Calculated properties

At the r²SCAN+rVV10 level, KHf₃Te₆ [R-3, no. 148] (no spin) shows a bulk modulus B of 21 GPa.
At the DFT (r2SCAN) level, Li₄ZrO₄ [Cmcm, no. 63] (element: Li) shows an E_bind (least tightly bound Li atom) of 4.65 eV, a deintercalation potential of the least strongly bound Li atom of 4.65 V, a volume occupied by the most loosely bound lithium atom of -2.0 Å3 and a change in net cell magnetisation due to a single neutral Li vacancy of 1 μ_B.
According to DFT-PBE, TcN [P4₂/mmc, no. 131] has a net magnetic moment μ of 0.00 μ_B/atom.
Experimentally, Na2TiF6 (hexagonal, P-3m1) has a density of 2.78 g/cm³. At the DFT (r2SCAN) level, Na2TiF6 [P-31m] shows a mass per unit volume of 3.01 g/cm^3, an energy above the lowest-energy combination of other phases of 12 meV per atom and a cohesive energy (E_coh) of 4.80 eV/atom.
At the DFT-PBE level, ScFe₂Si₂ [Pbcm, no. 57] shows a net magnetic moment μ of 0.00 μ_B/atom.
According to DFT (r2SCAN), VMnB8 [P2/m] has a bulk modulus B of 257 GPa.
According to DFT (r2SCAN), Li₂RaZnAs₂ [P3m1, no. 156] has a mass per unit volume of 5.72 g/cm^3, an energy above the lowest-energy combination of other phases of -9 meV per atom and a cohesive energy (E_coh) of 2.85 eV/atom.
At the DFT (r2SCAN) level, MgPd₅Bi [P4/mmm, no. 123] shows a net magnetic moment μ of 0.00 μ_B/atom.